{"compound": "ordered Ni2Ge0.5Si0.5", "space_group": "Pmc2_1", "method": "GGA-PBEsol", "formation energy per atom [eV atom⁻¹]": -0.50}